With AM05, we obtain for InNbO4 (space group P2/c, no. 13) (-1% biaxial strain in the (001) plane) an electron effective mass m* of 1.08 m_0.
With r²SCAN+rVV10, we obtain for InSnCrCl6 (space group P3, no. 143) (+4.5% shear strain between [1-100] and [11-20]) (remark: doubtful) an electron effective mass m* of 1.73 m_0.
With DFT-PBEsol, we obtain for Cd6ZnS2Se5 (space group R3m, no. 160) (-3.6% biaxial strain in the (0001) plane, other dimensions held) an electron effective mass m* of 0.08 m_0.
With r²SCAN+D3(BJ), we obtain for Sb4TeSe3Cl4 (space group P3m1) (-1.6% biaxial strain in the (0001) plane) an electron effective mass m* of 0.25 m_0.
Calculations on Rb2Al2As2O (space group C2/m, no. 12) with DFT-PBEsol (remark: doubtful) yield an electron effective mass m* of 0.21 m_0.
Calculations on GaAlN2 (space group C2/m) with WC yield an electron effective mass m* of 0.32 m_0.
Calculations on CuNb2O6 (space group C2/m, no. 12) with DFT-r2SCAN (remark: not the ground state) yield an electron effective mass m* of 2.76 m_0.
With rev-vdW-DF2, we obtain for In3GaS4 (space group Cm) (+2% biaxial strain in the (100) plane) an electron effective mass m* of 0.09 m_0.
Calculations on C6H4Br2O2S (space group Pc, no. 7) (-2% biaxial strain in the (001) plane) with HSE06+D3(BJ) yield an electron effective mass m* of 0.98 m_0.
With DFT-PBEsol, we obtain for Li2AgTaSeS3 (space group P1, no. 1) (remark: doubtful: the gap is so narrow that the bands may be inverted) an electron effective mass m* of 3.07 m_0.
Calculations on CaTiGe2O7 (space group C2) with DFT-r2SCAN (remark: doubtful) yield an electron effective mass m* of 2.84 m_0.
With r²SCAN+rVV10, we obtain for MgCN2 (space group R-3m) (-3% uniaxial strain along [0001]) an electron effective mass m* of 0.97 m_0.
With HSE06+D3, we obtain for C4H12F4O2Se2Sn2 (space group P-1) (remark: doubtful: the cell may not be fully relaxed) an electron effective mass m* of 1.38 m_0.
Calculations on ordered AlP0.4As0.6 (space group Imm2, no. 44) with DFT-r2SCAN (remark: doubtful) yield an electron effective mass m* of 0.32 m_0.
Calculations on SiI3At (space group Pmn2_1, no. 31) with r²SCAN+D3(BJ) yield an electron effective mass m* of 1.39 m_0.
Calculations on RbK2Cu3P2 (space group R-3m) (+0.75% uniaxial strain along [11-20]) with r²SCAN+rVV10 (remark: doubtful) yield an electron effective mass m* of 0.39 m_0.
Calculations on C8H8N2O2 (space group C2/c, no. 15) (at 4.5 GPa) with r²SCAN+D4 yield an electron effective mass m* of 1.39 m_0.
Calculations on KNa2P (space group Pmmn, no. 59) with DFT-r2SCAN yield an electron effective mass m* of 0.15 m_0.
Calculations on ScO2 (space group C2/m, no. 12) (+2.4% biaxial strain in the (001) plane) with TASK yield an electron effective mass m* of 1.70 m_0.
With DFT-PBEsol, we obtain for K6H4ClF (space group C2/m, no. 12) an electron effective mass m* of 0.54 m_0.
Calculations on C9H5N (space group P-1, no. 2) (at 1 GPa) with rVV10 (remark: doubtful) yield an electron effective mass m* of 2.41 m_0.
Calculations on PbNb2O2F8 (space group P-1) with r²SCAN+rVV10 (remark: doubtful) yield an electron effective mass m* of 4.13 m_0.
Calculations on Cu2HPO4 (space group P1, no. 1) with DFT-r2SCAN yield an electron effective mass m* of 0.77 m_0.
Calculations on CdHgGe2P3As (space group P1) (on the lattice of ZnHgGe2P3As) with DFT-PBEsol yield an electron effective mass m* of 0.05 m_0.
Calculations on In2PdHg2Cl8 (space group C2/m, no. 12) with r²SCAN+rVV10 (remark: doubtful) yield an electron effective mass m* of 1.95 m_0.
Calculations on He (space group Fm-3m, no. 225) (at 4 GPa) with mTASK yield an electron effective mass m* of 0.81 m_0.
With DFT (LDA), we obtain for AuCl3 (space group P2_1/c, no. 14) (at 8 GPa) an electron effective mass m* of 1.47 m_0.
With vdW-DF, we obtain for MgSnSeTe (space group P6_3mc, no. 186) an electron effective mass m* of 0.34 m_0.
Calculations on ordered Cs0.75Rb0.25Cl (space group Im-3m, no. 229) with DFT (LDA) yield an electron effective mass m* of 0.39 m_0.
Calculations on Zn3STe2 (space group P1, no. 1) with DFT-r2SCAN yield an electron effective mass m* of 0.12 m_0.
With DFT-HSE06, we obtain for ZnTe (space group P6422) (-2% biaxial strain in the (10-10) plane) an electron effective mass m* of 0.09 m_0. Experimentally, unstrained ZnTe (cubic, F-43m) has an electron mass of 0.122 m_e.
With MS0, we obtain for Tl2PdF3Br (space group Amm2, no. 38) (+2.25% shear strain between [001] and [100]) an electron effective mass m* of 0.88 m_0.